Computed values

According to r2SCAN+rVV10, the (102) surface of LiMgSb (space group P42/mmc) has a surface energy of 0.5 J/m^2.

According to DFT (r2SCAN), the (100) surface plane of GaCu2Pd5 (space group P4/mmm) has a surface energy of 1.5 J/m^2.

At the r2SCAN+rVV10 level, the (10-12) surface plane of NbLiSeS (space group P6_3mc) (remark: may be polar) shows a surface energy of 1.4 J/m^2.

According to DFT (r2SCAN), the (001) surface plane of WTa2TiP4 (space group Pmm2) has a surface energy of 2.2 J/m^2.

According to DFT (r2SCAN), the (021) surface plane of NiCo3Mn2 (space group Cmmm) has a surface energy of 2.4 J/m^2.

At the r2SCAN+rVV10 level, the (20-1) surface of Ag2HgGeSe2S2 (space group C2) (remark: perhaps lowered by a distortion) shows a surface energy of 0.5 J/m^2.

At the DFT (r2SCAN) level, the (11-20) surface of ZrZnIn (space group P63/mmc) shows a surface energy of 1.3 J/m^2.

At the DFT (r2SCAN) level, the (221) surface plane of Zn3K2O4 (space group C2/c) shows a surface energy of 0.6 J/m^2.

According to r2SCAN+D4, the (0001) surface plane of Nb2S5 (space group P321) (remark: perhaps lowered by a distortion) has a surface energy of 0.1 J/m^2.

According to r2SCAN+rVV10, the (100) surface of Ba2TaSbP2 (space group Pnma) has a surface energy of 0.7 J/m^2.

According to DFT (r2SCAN), the (041) surface plane of CrB-type tantalum monoboride has a surface energy of 3.6 J/m^2.

According to DFT (r2SCAN), the (311) surface plane of zinc tungsten oxide (space group P-43m) (remark: may be polar) has a surface energy of 0.8 J/m^2.

At the DFT (r2SCAN) level, the (210) surface plane of η-Ni2Nb3Si (non-spin-polarized) shows a surface energy of 2.7 J/m^2.

According to DFT (r2SCAN), the (221) surface plane of epsilon-iron monosilicide (space group P2_13) has a surface energy of 2.3 J/m^2.

According to r2SCAN+rVV10, the (111) surface plane of AgRa6S5 (space group Cmcm) has a surface energy of 0.4 J/m^2.

According to DFT (r2SCAN), the (112) surface plane of Al3BC3 (space group Imm2) (remark: perhaps lowered by a distortion) has a surface energy of 1.6 J/m^2.

According to r2SCAN+rVV10, the (01-12) surface plane of Li2Na3KSb2 (space group R-3m) has a surface energy of 0.3 J/m^2.

At the DFT (r2SCAN) level, the (100) surface of CeZr2N4 (space group Pnma) shows a surface energy of 1.4 J/m^2.

At the DFT (r2SCAN) level, the (100) surface plane of zircon-type scandium orthoarsenate shows a surface energy of 0.7 J/m^2.

At the r2SCAN+rVV10 level, the (100) surface plane of Al3BaLiN4 (space group Cm) (remark: may be polar) shows a surface energy of 1.2 J/m^2.

At the DFT (r2SCAN) level, the (10-10) surface plane of W2Ta (space group P-3m1) shows a surface energy of 3.6 J/m^2.

At the r2SCAN+rVV10 level, the (103) surface plane of Bi2Mg5Te2 (space group I-42d) (remark: perhaps lowered by a distortion) shows a surface energy of 0.6 J/m^2.

According to DFT (r2SCAN), the (100) surface plane of ZnY (space group Cmcm) has a surface energy of 1.1 J/m^2.

At the DFT (r2SCAN) level, the (11-1) surface plane of Ga9Rh3Sc2 (space group C2/c) shows a surface energy of 1.5 J/m^2.